DFT results

Task: estimate the r2SCAN result for ordered Mg0.5Cd0.5O (R-3m).
Answer: volume per atom 11.2 Å^3/atom

Q: What does r2SCAN give for Ti2NiB3 (P-3m1)?
A: The elastic shear modulus is 131 GPa and the Young's modulus is 325 GPa.

Task: estimate the r²SCAN+rVV10 result for Bi3Pd5Sc2 (P4/mmm).
Answer: total magnetic moment per atom 0.00 μB/atom

Task: estimate the r²SCAN+U+rVV10 result for VLaF7 (Pmmn).
Answer: mass per unit volume 5.08 g/cc and decomposition energy (negative if stable) 28 meV atom⁻¹

Task: estimate the r2SCAN result for Mn4NbP5 (P-6m2).
Answer: compression modulus 97 GPa

Q: What does HSE06 give for Cs2Ga6Ge3Te14 (P-3m1)?
A: The calculated bandgap is 0.99 eV.

Q: What does r²SCAN+U+rVV10 give for Cr2C3O9 (P-3c1)?
A: The largest atomic magnetic moment is 2.39 μB, the μ_0M is 0.00 T and the energy of the lowest non-ferromagnetic order relative to the ferromagnetic state is -1.4 meV per magnetic atom.

Q: What does r²SCAN+U give for CrFe3Ni2Li4O10 (P-1) (remark: the magnetic order is undecided)?
A: The total magnetic moment per atom is 1.10 μB/atom.

Q: What does r2SCAN give for Cu3(PO4)2 (P21/c)?
A: The mass per unit volume is 4.63 g/cc, the decomposition energy (negative if stable) is 7 meV atom⁻¹ and the cohesive energy is 4.83 eV atom⁻¹.

Q: What does r²SCAN+rVV10 give for BiGaTiS5 (P212121)?
A: The total magnetic moment per atom is 0.00 μB/atom.

Q: What does r²SCAN+rVV10 give for AgP (C2/m) (spin-restricted)?
A: The enthalpy of formation is 0.00 eV atom⁻¹.

Q: What does r²SCAN+rVV10 give for TlBiZr2S6 (P21/m) (no spin)?
A: The enthalpy of formation is -1.27 eV atom⁻¹.

Q: What does r²SCAN+rVV10 give for Cu4Mn2Ba3As2Te4 (I4/mmm)?
A: The volume per atom is 24.6 Å^3/atom.

Task: estimate the r²SCAN+rVV10 result for NbAuSe4 (P63/mmc).
Answer: mass per unit volume 7.53 g/cc, decomposition energy (negative if stable) 177 meV atom⁻¹, cohesive energy 3.95 eV atom⁻¹ and Fermi-level density of states 0.60 per eV per atom

Task: estimate the r2SCAN result for fluorite-type LaH2 (Fm-3m).
Answer: decomposition energy per H2 released 2.21 eV per molecule and relative mass loss Δm/m_0 for the first H2 release step 1.43 %

Task: estimate the r²SCAN+rVV10 result for AlGaNiS4 (P4122).
Answer: calculated bandgap 1.35 eV